Within PBEsol, HfTi3Zn2 in P-3m1 is found to have a transverse speed of sound in a polycrystal of 2.492 km/s and an elastic Debye temperature of 327.4 K.

Within r²SCAN+rVV10, TaRuSb in F$\bar{4}$3m, cubic is found to have an energy of formation of -0.45 eV per atom.